Computed values

ZnInGaS4 in R3m
functional: r2SCAN+rVV10
formation energy: -0.79 eV atom⁻¹

tetragonal Bi2O2IBr in P4/nmm
functional: HSE06+D3
formation energy: -1.08 eV atom⁻¹